Calculated properties

With DFT-r2SCAN, we obtain for Ti7TaN8 (space group No. 225) an energy below which phonons contribute half of the electrical resistivity at 77 K of 21 meV.